Computed values

We ran PW91 on a 2D form of HfSSe and found that its calculated lowest direct bandgap is 1.657 eV.